{"compound": "monoclinic SnGe3", "space_group": "C2", "system": "neutral germanium-site vacancy (V_Ge) (site 5 of 5), Sn-rich limit, 36-atom supercell", "method": "PBEsol", "remark": "doubtful: it relaxed to a cell whose proportions differ from the given one's by over 8%", "formation energy [eV]": 1.78}
{"compound": "FrSrF3", "space_group": "Pm-3m", "system": "neutral Fr vacancy, 35-atom cell", "method": "PBEsol", "net spin moment of the cell [μB]": 1, "largest spin moment on one atom [μB]": 0.054}
{"compound": "Heusler LiRhGa2", "method": "r2SCAN", "lattice constant a [Å]": 6.007, "experimental value": "a = 6.007 Å (filled CaF2 type)"}
{"compound": "monoclinic Cs2TeO2F4 (010) surface", "space_group": "C2/m", "system": "film thickness 12.5 Å", "method": "PBEsol", "electron affinity [eV]": 3.19}